Simulation summary

Si dangling bond (backed by three N) near the interface of SiO2 on Si3N4 (model 2), 2.4 Å into the amorphous Si3N4 from interface 2
functional: TASK
remark: one site in one model; the glass itself may hold the carrier; the same calculation in HSE06 missed its lab check
transition level above valence band of amorphous Si3N4 (+1/0): 0.61 eV